First-principles data

rhombohedral Nb5TaC3 (No. 146) | rSCAN | DOS within ~0.2 eV of E_F 0.279 states/eV per atom